First-principles data

Within r2SCAN, silicon impurity at the (10-12)[1-210] symmetric tilt boundary in hexagonal close-packed ruthenium (Ru substitutional site, 3.4 Å off the boundary plane, 1 solute/0.69 nm²) (remark: this method missed its lab check) is found to have a segregation energy relative to a substitutional site in bulk Ru (negative = favorable segregation) of -0.06 eV.